Compound, System, Functional, Zero-point energy [eV]
gaseous Ni(MeCp)F⁺, "doublet, cation of: fluoro(methylcyclopentadienyl)nickel", ωB97X-D3(BJ), 3.089